When ordered ZnS0.5Te0.5 [No. 160] is calculated with PBEsol, the energy of formation is -0.5 eV/atom.
We ran PBE0 on NaLiNb2O6 [R3] and found that its calculated band gap is 5.4 eV.
We ran PBEsol on the (110) zincblende ZnS surface (5.7 Å thin film) and found that its calculated smallest direct gap is 2.460 eV. Experimentally, bulk ZnS (β, F-43m) has a band gap of 3.6 eV (0 K).
When Sc substituting for Ti (site 2 of 2) in Ti4Si3Ge [Fmmm] (1 in 16) is calculated with PET-MAD-S 1.6 (machine-learned potential), the substitution energy is 0.2 eV.